With r2SCAN with the coupling to phonons, we obtain for V<sub>2</sub>BC (Cmcm) a Sommerfeld coefficient γ in r2SCAN of 7.28 mJ/(mol K²).
With r²SCAN, we obtain for ZrTiPt<sub>6</sub> (P6<sub>3</sub>/mmc) a density of 17.31 g/cm³, an energy above competing phases of 17 meV/atom, a cohesive energy of 6.56 eV/atom and a states at Fermi level of 0.13 per eV per atom.
Calculations on FeCo<sub>7</sub> (Fm-3m) with r2SCAN, Reuss's bound at 300 K yield a Reuss bulk modulus at 300 K by r2SCAN of 196.2 GPa.
Calculations on CeVO<sub>4</sub>Cl (C2/m) with r2SCAN+U yield a density of 4.15 g/cm³ and an energy above competing phases of -30 meV/atom.